Simulation summary

[DD-PBE0 on HSE06 geometries] diamond cubic Si (space group Fd-3m), In on Si's site next to a vacancy of Si, charge -1, spin 1, about D3d symmetry, nucleus: Si with 4 Si at 2.36 to 2.38 Å, 3.94 Å from the atom with the most spin, mean of 6 alike (remark: the isotropic part lacks core polarization): isotropic ²⁹Si hyperfine coupling a = -4.94 MHz, axial ²⁹Si hyperfine coupling b (A∥ = a + 2b) = -0.88 MHz
[r2SCAN on HSE06 geometries] low quartz (SiO₂), substitutional nitrogen impurity at the oxygen site adjacent to a substitutional nitrogen impurity at the oxygen site (N_O–N_O), charge -1, spin 1/2, about C1 symmetry, nucleus: Si with 1 N at 1.63 Å and 3 O at 1.64 to 1.65 Å, 3.56 Å from the atom with the most spin (remark: HSE06, which gave the structure, may spread the hole too far; the isotropic part lacks core polarization): isotropic ²⁹Si hyperfine coupling a = 14.9 MHz, axial ²⁹Si hyperfine coupling b (A∥ = a + 2b) = -2.08 MHz
[DD-PBE0 on HSE06 geometries] zincblende SiGe, missing silicon atom adjacent to a substitutional phosphorus impurity at the germanium site (v_Si–P_Ge), an ordered alloy, charge -2, spin 1/2, about Cs symmetry, nucleus: Si with 4 Ge at 2.40 to 2.44 Å, 4.44 Å from the atom with the most spin, mean of 2 alike (remark: rough, as it's sensitive to the k-mesh; the isotropic part lacks core polarization): isotropic ²⁹Si hyperfine coupling a = -9.27 MHz, axial ²⁹Si hyperfine coupling b (A∥ = a + 2b) = -1.79 MHz
[r2SCAN on HSE06 geometries] β-Si₃N₄, missing silicon atom (v_Si), charge -3, spin 1/2, about Cs symmetry, nucleus: Si with 4 N at 1.65 to 1.78 Å, part of the defect, 1.65 Å from the atom with the most spin (remark: the isotropic part lacks core polarization): isotropic ²⁹Si hyperfine coupling a = 32.5 MHz, axial ²⁹Si hyperfine coupling b (A∥ = a + 2b) = -1.97 MHz
[HSE06 hybrid DFT] 4H-SiC, substitutional tungsten impurity at the silicon site (W_Si), 4H polytype, charge +1, spin 1/2, on the quasi-cubic site of Si, about Cs symmetry, nucleus: Si with 4 C at 1.88 to 1.89 Å, 3.18 Å from the atom with the most spin (remark: the isotropic part lacks core polarization): isotropic ²⁹Si hyperfine coupling a = -60.3 MHz, axial ²⁹Si hyperfine coupling b (A∥ = a + 2b) = -4.23 MHz